Calculated properties

SrCO<sub>3</sub> (R32)
functional: DD-PBE0
theoretical band gap E<sub>g</sub>: 8.46 eV

CaMgSi2Al (I-4m2)
functional: r²SCAN
remark: doubtful: two programs disagree under PBEsol
lattice parameter c: 11.10 Å

TaPd<sub>2</sub>Zn (P4/mmm)
functional: MACE-MPA-0 (machine-learned potential)
min. optical phonon freq. at Γ (imag. as negative): 88.33 1/cm

Al<sub>3</sub>NSb<sub>2</sub> (I-4m2)
functional: r²SCAN
mass density: 4.437 g/cm³
average nearest-neighbor distance ⟨d<sub>NN</sub>⟩: 2.337 Å
lattice constant a: 3.948 Å
lattice parameter c: 16.26 Å
average distance from the Al site to the atoms in its nearest-neighbour shell: 2.337 Å

ordered In<sub>0.2</sub>Al<sub>0.8</sub>Sb (I-4), using the GaAl<sub>4</sub>Sb<sub>5</sub> cell parameters
functional: HSE
theoretical direct band gap: 2.115 eV

Sc<sub>2</sub>CuRh<sub>3</sub>Si<sub>4</sub> (C222)
functional: LAK
density of states within about 0.4 eV of the Fermi energy: 0.405 states/eV per atom

MoFe<sub>2</sub>ScN (P4/mmm), using the MoFe<sub>2</sub>GaN cell parameters
functional: HSE
largest atomic spin magnetic moment: 2.528 Bohr magnetons

ordered Mg<sub>0.25</sub>Hg<sub>0.25</sub>Zn<sub>0.5</sub>Te (P3m1)
functional: r²SCAN
remark: without LO-TO splitting
highest optical phonon frequency at Γ: 274 1/cm